self-trapped hole center in the peroxide configuration (q = +2) in a low-density (5.24 g/cm³) a-InGaZnO₄ model, on atoms no more than a few Å from an O site at the VB top that originally had 1.88 Å Ga–O, 1.94 Å Zn–O and 2.01 Å In–O bonds by DFT-HSE06 (remark: a learned potential made the glass; not checked against measurements, and a related check on crystals missed; one site in one model) => E_CBM - E(+2/0) 1.83 eV, E(+2/0) - E_VBM 0.58 eV